Task: estimate the r2SCAN meta-GGA result for Ga7N8Sc (Cm) (at 600 K).
Answer: lattice thermal conductivity (a) 36 W/(m K), lattice thermal conductivity (b) 39 W/(m K) and lattice thermal conductivity (c) 38 W/(m K)

Q: What does r2SCAN meta-GGA give for Cu2GeS3TeZn (Cm) (at 300 K)?
A: The lattice thermal conductivity (a) is 7.2 W/(m K), the lattice thermal conductivity (b) is 5.8 W/(m K) and the lattice thermal conductivity (c) is 6.5 W/(m K).

Task: estimate the r2SCAN meta-GGA result for Cu2NiS4Si (Fmm2) (at 300 K).
Answer: lattice thermal conductivity (a) 7.7 W/(m K), lattice thermal conductivity (b) 6.9 W/(m K) and lattice thermal conductivity (c) 7.2 W/(m K)

Task: estimate the r2SCAN+U result for CoGaAlO4 (P4122) (at 600 K).
Answer: lattice thermal conductivity (a) 8.4 W/(m K), lattice thermal conductivity (b) 8.4 W/(m K) and lattice thermal conductivity (c) 9.3 W/(m K)

Q: What does r2SCAN meta-GGA give for O6RbSe2Y (Pnma) (at 300 K)?
A: The lattice thermal conductivity (a) is 0.71 W/(m K), the lattice thermal conductivity (b) is 1.8 W/(m K) and the lattice thermal conductivity (c) is 0.94 W/(m K).

Task: estimate the r2SCAN meta-GGA result for Al4Gd4O11 (Pm) (at 300 K).
Answer: lattice thermal conductivity (a) 8.1 W/(m K), lattice thermal conductivity (b) 7.0 W/(m K) and lattice thermal conductivity (c) 6.6 W/(m K)

Q: What does r2SCAN meta-GGA give for P5Y (P2_1/m) (at 600 K)?
A: The lattice thermal conductivity (a) is 3.5 W/(m K), the lattice thermal conductivity (b) is 5.4 W/(m K) and the lattice thermal conductivity (c) is 4.8 W/(m K).

Q: What does r2SCAN meta-GGA give for RuAsTe (P21/c) (at 300 K)?
A: The lattice thermal conductivity is 22 W/(m K), the isotopically pure lattice thermal conductivity is 24 W/(m K), the lattice thermal conductivity in 100 nm grains is 11 W/(m K), the lattice thermal diffusivity is 12 mm²/s, the isochoric heat capacity is 1.93 MJ/(m³ K) and the heat capacity weighted anharmonic linewidth percent of frequency is 0.20.